According to r²SCAN+rVV10, PtTe (space group P63/mmc) has a density of 12.39 g/cm³, a cohesive energy of 4.50 eV/atom and a states at Fermi level of 0.559 per eV per atom.

At the r²SCAN level, PtAl4Ge5 (space group P-1) shows a magnetic moment of 0.00 μB/atom.

At the r²SCAN+rVV10 level, Hf2O3Se (space group P21/c) shows a magnetic moment of 0.00 μB/atom.

At the HSE06 level, CaReO3 (space group Pnma) shows a calculated least direct gap of 2.59 eV, a density of 7.79 g/cm³ and an energy above competing phases of 1 meV/atom.